First-principles data

Task: estimate the PBE+D3(BJ) result for a 2D form of CuAlAsI (R3m) (2L).
Answer: near-Fermi-level density of states (DOS, window half-width ≈ 0.2 eV) 0.357 states/eV per atom